Calculated properties

Formula  Symmetry  System  Theory  Remark  Total spin population on the Ga atoms [electrons]  Total spin population on the In atoms [electrons]  Total spin population on the O atoms [electrons]  Total spin population on the Sn atoms [electrons]  Total spin population on the Zn atoms [electrons]
InGaZnO<sub>4</sub>  P2/m  Sn replacing In neighboring a Zn-on-Ga antisite defect, Ga and Zn in ordered rows, defect charge +1, total spin 1/2, In site: mean In–O 2.19 Å (×6), approximate point group Cs  PBEsol on HSE06 geometries  not a gapped ground state in this method  -0.01  0.00  0.90  0.00  0.11